Relaxed structures from a DFT study of Ge on Al's site at the perfect basal screw dislocation in AlN (P63mc)

They can include metastable forms and reference structures, such as a clean host or a free molecule. Learned potentials proposed many of the starting structures, and made any amorphous part.

The defect in the dipole's cell (Al287GeN288, charge -1), relaxed in r2SCAN:
576
Lattice="16.2484 -14.9327 1.5532 16.1962 14.9327 -1.5536 0 0 12.4276" pbc="T T T"
N 22.705 7.229 -0.695
Al 10.128 7.76 -0.598
Al 20.917 7.786 -0.484
N 20.925 9.682 -0.459
Al 11.926 10.244 -0.456
N 20.92 4.727 -0.365
Al 11.94 5.279 -0.382
N 11.924 7.173 -0.438
N 17.32 7.183 -0.364
Al 15.526 7.769 -0.358
N 15.527 9.663 -0.366
Al 17.32 10.256 -0.36
N 15.534 4.689 -0.272
Al 17.326 5.287 -0.281
N 17.318 12.152 -0.295
Al 15.523 12.742 -0.274
N 11.925 2.187 -0.155
Al 20.92 2.83 -0.153
N 17.314 2.201 -0.091
Al 15.529 2.791 -0.115
N 25.604 2.115 0.049
N 15.559 -0.295 0.133
Al 17.348 0.303 0.12
N 20.971 -0.28 0.229
Al 11.958 0.285 0.165
N 3.774 2.197 0.176
Al 29.046 2.789 0.151
N 17.354 -2.782 0.303
Al 15.563 -2.193 0.274
N 11.966 -2.795 0.357
Al 20.966 -2.182 0.41
N 10.199 -0.311 0.353
Al 22.752 0.366 0.351
Al 10.177 -2.199 0.5
Al 7.442 2.783 0.515
Al 25.454 5.311 0.549
N 10.169 -5.257 0.608
Al 22.76 -4.67 0.633
N 22.752 -2.775 0.615
N 7.439 4.678 0.58
N 26.38 -5.277 0.928
Al 6.532 -4.68 0.926
N 23.632 4.892 0.901
N 9.213 7.164 0.94
Al 23.637 7.743 0.858
N 6.52 -2.776 0.955
Al 26.382 -2.188 1.05
Al 9.224 5.267 0.953
N 20.015 7.197 1.094
Al 12.832 7.762 1.122
N 12.835 9.652 1.104
Al 20.018 10.257 1.113
N 28.175 -2.8 1.187
Al 4.729 -2.204 1.166
N 26.393 -0.315 1.201
N 9.176 2.182 1.24
Ge 23.791 2.884 1.156
N 12.845 4.684 1.199
Al 20.019 5.3 1.196
N 14.627 7.175 1.196
Al 18.221 7.773 1.181
N 18.222 9.67 1.186
Al 14.625 10.251 1.188
Al 6.48 0.317 1.298
N 18.224 4.702 1.282
Al 14.636 5.28 1.265
N 14.626 12.145 1.263
Al 18.22 12.74 1.266
N 4.718 -0.305 1.365
N 31.773 -0.295 1.42
Al 1.113 0.301 1.449
Al 28.147 0.304 1.379
N 19.986 2.209 1.429
Al 12.837 2.789 1.385
Al 18.212 2.8 1.442
N 14.623 2.195 1.454
N 14.652 -12.735 1.652
Al 18.241 -12.137 1.687
N 12.873 -0.303 1.734
N 18.249 -0.294 1.698
Al 14.653 0.294 1.667
Al 20.041 0.314 1.736
N 28.116 2.2 1.688
N 18.259 -10.238 1.831
Al 14.663 -9.654 1.834
N 14.661 -2.788 1.841
Al 18.259 -2.192 1.85
Al 4.682 2.802 1.771
Al 26.252 2.764 1.801
N 12.875 -10.243 1.885
Al 20.049 -9.644 1.924
N 14.662 -7.756 1.905
Al 18.256 -7.165 1.929
N 18.258 -5.273 1.925
Al 14.662 -4.684 1.915
N 20.043 -2.8 1.946
Al 12.869 -2.199 1.884
Al 9.221 0.267 1.898
N 6.435 2.17 1.933
N 20.051 -7.752 2.018
Al 12.864 -7.17 1.974
N 12.869 -5.274 1.993
Al 20.054 -4.687 2
N 23.693 -0.293 2.028
N 9.256 -7.724 2.137
N 9.237 -2.782 2.096
N 26.353 4.676 2.061
Al 6.505 5.265 2.123
Al 23.667 -7.174 2.239
N 23.672 -5.276 2.211
Al 9.246 -4.688 2.183
Al 23.668 -2.183 2.189
N 7.452 -5.27 2.453
Al 25.465 -4.685 2.467
Al 7.453 -2.197 2.497
Al 22.717 5.292 2.534
N 22.712 7.196 2.456
Al 10.129 7.757 2.509
N 25.451 -2.793 2.558
N 10.155 4.677 2.555
Al 20.924 7.775 2.633
N 20.929 9.674 2.648
N 3.816 -2.78 2.72
N 7.5 -0.3 2.706
Al 11.941 5.278 2.725
N 11.926 7.172 2.67
N 17.321 7.184 2.745
Al 15.527 7.768 2.749
N 15.528 9.662 2.741
Al 11.931 10.237 2.651
Al 17.322 10.255 2.748
Al 29.078 -2.194 2.765
Al 25.42 0.272 2.784
Al 10.152 2.791 2.781
N 15.533 4.689 2.836
N 20.921 4.707 2.75
Al 17.325 5.287 2.828
N 17.32 12.151 2.812
Al 15.526 12.74 2.831
N 29.086 -0.3 2.911
N 2.023 -0.295 2.975
Al 3.805 0.305 2.967
Al 30.862 0.298 2.989
N 11.926 2.187 2.952
N 17.305 2.199 3.018
Al 15.523 2.791 2.992
Al 20.843 2.798 2.991
N 22.459 2.053 3.072
N 17.341 -12.734 3.215
Al 15.548 -12.142 3.221
N 15.554 -0.298 3.239
Al 17.342 0.299 3.226
Al 29.035 2.787 3.247
N 20.887 -0.36 3.34
Al 11.958 0.285 3.271
N 3.774 2.196 3.282
N 15.565 -10.244 3.372
Al 17.354 -9.65 3.391
N 17.352 -2.787 3.409
Al 15.561 -2.195 3.38
N 20.957 -10.233 3.477
Al 11.949 -9.67 3.464
N 11.953 -7.761 3.53
N 17.355 -7.755 3.473
Al 15.559 -7.168 3.461
N 15.563 -5.273 3.469
Al 17.357 -4.682 3.47
N 11.964 -2.798 3.464
Al 20.935 -2.226 3.516
N 10.198 -0.313 3.459
Al 22.652 0.274 3.464
N 25.428 2.126 3.502
Al 20.96 -7.169 3.59
N 20.962 -5.274 3.575
Al 11.961 -4.691 3.552
Al 10.175 -2.2 3.605
Al 7.443 2.783 3.621
Al 10.159 -7.169 3.689
N 10.165 -5.268 3.723
Al 22.757 -4.678 3.742
N 22.738 -2.785 3.728
N 7.44 4.678 3.687
Al 25.438 5.251 3.675
N 22.752 -7.77 3.766
N 26.382 -5.282 4.036
Al 6.534 -4.683 4.031
N 9.213 7.163 4.048
Al 23.642 7.762 3.975
N 6.52 -2.778 4.062
N 23.657 4.671 4.068
Al 9.225 5.266 4.061
Al 26.393 -2.212 4.154
Al 23.66 2.749 4.2
N 20.014 7.189 4.205
Al 12.833 7.761 4.231
N 12.837 9.651 4.213
Al 20.022 10.252 4.22
N 28.185 -2.809 4.293
Al 4.73 -2.204 4.274
N 26.424 -0.344 4.302
N 9.177 2.181 4.346
N 12.845 4.683 4.307
Al 20.019 5.293 4.305
N 14.628 7.175 4.304
Al 18.222 7.771 4.29
N 18.225 9.667 4.293
Al 14.628 10.249 4.295
Al 6.481 0.318 4.404
N 18.22 4.7 4.392
Al 14.636 5.279 4.373
N 14.632 12.142 4.37
Al 18.223 12.738 4.372
N 4.719 -0.306 4.472
N 31.778 -0.295 4.523
Al 28.172 0.286 4.483
Al 12.836 2.789 4.493
Al 1.117 0.3 4.554
N 14.621 2.194 4.564
N 19.928 2.192 4.576
Al 18.183 2.799 4.566
N 14.644 -12.735 4.753
Al 18.241 -12.137 4.791
N 12.871 -0.304 4.841
N 18.225 -0.305 4.813
Al 14.651 0.293 4.775
Al 20.009 0.302 4.837
N 28.169 2.186 4.806
N 18.259 -10.239 4.936
Al 14.657 -9.656 4.938
N 14.66 -2.789 4.948
Al 4.684 2.802 4.877
N 12.866 -10.246 4.993
Al 20.049 -9.644 5.03
N 14.659 -7.757 5.012
Al 18.254 -7.166 5.036
N 18.255 -5.274 5.033
Al 14.66 -4.685 5.021
Al 12.867 -2.201 4.99
Al 18.248 -2.198 4.961
Al 9.222 0.267 5.005
N 6.436 2.17 5.04
Al 26.39 2.792 4.975
N 20.05 -7.752 5.126
Al 12.862 -7.173 5.075
N 12.868 -5.277 5.097
Al 20.051 -4.69 5.116
N 20.034 -2.802 5.074
N 23.715 -0.312 5.118
N 9.237 -2.779 5.203
N 26.384 4.688 5.188
Al 6.506 5.265 5.23
N 9.238 -7.765 5.254
Al 23.668 -7.176 5.346
N 23.673 -5.278 5.319
Al 9.248 -4.682 5.29
Al 23.676 -2.195 5.296
N 7.454 -5.264 5.563
Al 25.468 -4.69 5.575
Al 7.453 -2.195 5.603
Al 22.733 5.252 5.643
N 22.725 7.164 5.553
Al 10.13 7.756 5.617
N 25.458 -2.8 5.664
N 10.155 4.677 5.662
Al 20.934 7.762 5.737
N 3.818 -2.784 5.828
N 7.5 -0.299 5.813
Al 25.447 0.293 5.835
Al 11.941 5.278 5.833
N 11.926 7.171 5.777
N 15.53 9.661 5.849
N 20.935 9.664 5.755
Al 11.929 10.241 5.758
Al 29.085 -2.2 5.872
Al 10.151 2.791 5.889
N 15.532 4.689 5.944
N 20.931 4.699 5.856
Al 17.326 5.287 5.937
N 17.321 7.183 5.854
Al 15.527 7.767 5.857
Al 17.324 10.253 5.855
N 17.323 12.149 5.919
Al 15.53 12.738 5.939
N 29.102 -0.307 6.017
N 22.658 2.17 5.976
Al 20.909 2.79 6.048
N 2.026 -0.296 6.081
Al 3.807 0.306 6.073
Al 30.875 0.295 6.095
N 11.925 2.187 6.061
N 17.294 2.198 6.141
Al 15.518 2.791 6.106
N 17.344 -12.735 6.319
Al 15.553 -12.141 6.32
Al 17.334 0.3 6.339
N 15.549 -0.299 6.35
N 20.936 -0.309 6.436
Al 11.958 0.285 6.379
N 3.778 2.197 6.387
Al 29.08 2.795 6.355
N 15.566 -10.243 6.475
Al 17.356 -9.649 6.496
N 17.348 -2.786 6.522
Al 15.557 -2.195 6.488
Al 22.706 0.328 6.527
N 25.418 2.197 6.514
N 20.959 -10.233 6.583
Al 11.968 -9.65 6.574
N 11.958 -7.751 6.638
N 17.355 -7.754 6.58
Al 15.56 -7.166 6.566
N 15.562 -5.271 6.575
Al 17.356 -4.68 6.578
N 11.964 -2.799 6.571
Al 20.953 -2.201 6.62
N 10.198 -0.311 6.566
Al 20.961 -7.169 6.698
N 20.965 -5.275 6.685
Al 11.961 -4.693 6.657
Al 10.176 -2.198 6.712
Al 7.442 2.784 6.729
Al 10.157 -7.175 6.791
N 10.165 -5.272 6.825
N 22.744 -2.783 6.835
N 7.44 4.679 6.794
Al 25.453 5.275 6.789
N 22.754 -7.77 6.874
Al 22.758 -4.677 6.85
N 26.384 -5.284 7.144
Al 6.534 -4.676 7.139
Al 23.644 7.759 7.076
N 6.52 -2.775 7.169
N 23.676 4.692 7.196
Al 9.224 5.267 7.168
N 9.213 7.164 7.155
Al 26.394 -2.192 7.25
Al 23.698 2.785 7.343
N 20.018 7.185 7.309
Al 12.832 7.763 7.337
N 12.836 9.653 7.319
Al 20.023 10.25 7.325
N 28.183 -2.802 7.398
Al 4.729 -2.202 7.381
N 26.424 -0.309 7.381
N 12.844 4.684 7.414
Al 20.026 5.287 7.408
N 14.626 7.175 7.411
Al 18.225 7.769 7.396
N 18.226 9.666 7.401
Al 14.628 10.25 7.402
Al 6.48 0.319 7.511
N 9.176 2.182 7.454
N 18.23 4.696 7.497
Al 14.635 5.28 7.481
N 14.632 12.143 7.476
Al 18.222 12.738 7.481
N 4.718 -0.304 7.58
N 31.786 -0.298 7.629
Al 28.185 0.29 7.58
Al 12.835 2.789 7.602
Al 1.123 0.3 7.66
N 14.619 2.194 7.676
N 19.997 2.201 7.654
Al 18.22 2.795 7.659
N 14.67 -12.737 7.861
Al 18.247 -12.136 7.895
N 12.871 -0.304 7.949
N 18.246 -0.295 7.915
Al 14.65 0.294 7.885
Al 20.034 0.311 7.942
N 28.181 2.194 7.889
N 18.261 -10.237 8.041
Al 14.671 -9.648 8.045
Al 4.682 2.803 7.985
Al 26.408 2.812 8.034
N 12.885 -10.239 8.098
Al 20.051 -9.643 8.137
N 14.663 -7.751 8.119
Al 18.258 -7.161 8.142
N 18.26 -5.267 8.14
Al 14.663 -4.682 8.128
N 14.661 -2.787 8.058
Al 12.868 -2.2 8.098
Al 18.256 -2.192 8.065
Al 9.222 0.269 8.112
N 6.435 2.171 8.147
N 20.052 -7.75 8.234
Al 12.867 -7.163 8.182
N 12.87 -5.27 8.203
Al 20.057 -4.678 8.221
N 20.046 -2.785 8.176
N 23.722 -0.29 8.208
N 9.237 -2.779 8.309
N 26.401 4.702 8.287
Al 6.505 5.267 8.337
N 9.244 -7.753 8.362
N 23.676 -5.273 8.427
Al 9.249 -4.681 8.394
Al 23.68 -2.182 8.394
Al 23.669 -7.173 8.454
N 7.454 -5.265 8.666
Al 25.469 -4.682 8.678
Al 7.454 -2.192 8.71
Al 22.735 5.275 8.75
N 22.724 7.18 8.655
Al 10.129 7.761 8.724
N 25.461 -2.788 8.76
N 10.155 4.677 8.769
Al 20.931 7.768 8.843
N 3.818 -2.785 8.934
N 7.501 -0.297 8.919
Al 25.46 0.295 8.93
Al 11.94 5.279 8.94
N 11.925 7.174 8.884
N 20.935 9.669 8.862
Al 11.93 10.243 8.865
Al 29.087 -2.197 8.977
N 22.677 2.183 9.05
Al 10.15 2.792 8.996
N 15.535 4.688 9.049
N 20.936 4.711 8.966
Al 17.327 5.284 9.04
N 17.319 7.181 8.957
Al 15.526 7.768 8.963
N 15.528 9.663 8.956
Al 17.321 10.255 8.961
N 17.319 12.151 9.026
Al 15.524 12.741 9.048
N 29.108 -0.305 9.115
N 2.024 -0.296 9.192
Al 3.806 0.307 9.182
Al 30.882 0.298 9.198
N 11.924 2.187 9.168
N 17.319 2.199 9.237
Al 15.531 2.79 9.209
Al 20.925 2.807 9.159
N 17.358 -12.735 9.425
Al 15.574 -12.138 9.425
Al 17.348 0.302 9.444
Al 29.108 2.805 9.441
N 15.559 -0.295 9.455
N 20.949 -0.297 9.543
Al 11.957 0.286 9.486
N 3.776 2.198 9.496
N 25.429 2.208 9.531
N 15.576 -10.239 9.58
Al 17.363 -9.645 9.603
N 17.355 -2.78 9.627
Al 15.562 -2.193 9.595
Al 22.72 0.332 9.632
N 20.958 -10.232 9.69
Al 11.983 -9.636 9.678
N 11.964 -7.74 9.742
N 17.36 -7.75 9.686
Al 15.565 -7.16 9.673
N 15.566 -5.266 9.682
Al 17.361 -4.675 9.685
N 11.965 -2.795 9.678
Al 20.961 -2.191 9.727
N 10.198 -0.31 9.673
Al 20.962 -7.163 9.805
N 20.968 -5.266 9.791
Al 11.964 -4.688 9.764
Al 10.177 -2.196 9.818
Al 7.441 2.784 9.836
Al 10.164 -7.162 9.897
N 10.168 -5.263 9.93
N 22.752 -2.769 9.938
N 7.439 4.679 9.9
Al 25.458 5.293 9.887
N 22.753 -7.768 9.981
Al 22.763 -4.667 9.957
N 26.382 -5.276 10.25
Al 6.533 -4.67 10.242
Al 23.645 7.786 10.172
N 6.52 -2.771 10.273
N 23.679 4.707 10.288
Al 9.224 5.268 10.274
N 9.213 7.165 10.261
Al 26.398 -2.196 10.351
Al 23.734 2.801 10.435
N 20.009 7.193 10.411
Al 12.832 7.764 10.444
N 12.834 9.654 10.427
Al 20.019 10.257 10.429
N 28.186 -2.802 10.504
Al 4.728 -2.2 10.486
N 26.438 -0.32 10.461
N 12.845 4.684 10.52
Al 20.013 5.298 10.511
N 14.626 7.175 10.517
Al 18.219 7.774 10.5
N 18.223 9.67 10.506
Al 14.625 10.252 10.509
Al 6.48 0.319 10.619
N 9.175 2.182 10.561
N 18.225 4.697 10.601
Al 14.636 5.279 10.586
N 14.624 12.147 10.585
Al 18.22 12.74 10.587
N 4.718 -0.303 10.687
N 31.775 -0.294 10.743
Al 28.193 0.298 10.676
Al 12.838 2.789 10.706
Al 1.115 0.301 10.771
N 14.624 2.195 10.777
N 20.013 2.208 10.758
Al 18.227 2.797 10.765
N 14.688 -12.736 10.957
Al 18.244 -12.136 11.007
N 18.258 -0.29 11.023
Al 14.654 0.295 10.99
N 28.233 2.197 10.956
N 12.873 -0.303 11.055
Al 20.048 0.317 11.056
Al 4.682 2.803 11.093
Al 26.471 2.809 11.054
N 12.896 -10.23 11.197
N 18.261 -10.237 11.151
Al 14.679 -9.644 11.151
Al 20.05 -9.643 11.244
N 14.669 -7.748 11.224
N 18.263 -5.265 11.247
Al 14.665 -4.68 11.235
N 14.663 -2.785 11.163
Al 12.869 -2.199 11.205
Al 18.261 -2.188 11.173
Al 9.221 0.267 11.22
N 20.052 -7.751 11.338
Al 12.873 -7.16 11.289
Al 18.259 -7.16 11.25
N 12.873 -5.267 11.31
Al 20.06 -4.673 11.328
N 20.052 -2.776 11.282
N 23.723 -0.267 11.322
N 6.435 2.171 11.254
N 9.239 -2.773 11.415
N 26.405 4.707 11.372
Al 6.505 5.266 11.443
N 9.243 -7.737 11.463
N 23.677 -5.271 11.532
Al 9.252 -4.673 11.5
Al 23.68 -2.163 11.506
Al 23.669 -7.171 11.56
N 7.458 -5.247 11.768
Al 25.468 -4.674 11.786
Al 7.453 -2.194 11.818
Al 22.701 5.334 11.807
N 25.462 -2.777 11.868
N 10.155 4.677 11.875
N 3.816 -2.78 12.039
N 7.5 -0.298 12.027
Al 25.502 0.294 12.015
Al 29.075 -2.192 12.089
N 22.697 2.241 12.141
Al 10.151 2.791 12.102
N 29.079 -0.297 12.235
N 2.022 -0.295 12.299
Al 3.804 0.306 12.289
Al 30.86 0.299 12.314
N 17.346 -12.734 12.537
Al 15.556 -12.141 12.544
N 15.57 -10.242 12.693
Al 17.358 -9.648 12.712
N 20.958 -10.232 12.797
Al 11.985 -9.638 12.782
N 17.358 -7.753 12.792
N 11.967 -7.74 12.846
Al 15.563 -7.163 12.783
N 15.565 -5.268 12.79
Al 17.359 -4.676 12.792
Al 20.962 -7.168 12.91
N 20.968 -5.274 12.894
Al 11.966 -4.688 12.873
Al 10.168 -7.155 13.001
N 22.754 -7.77 13.086
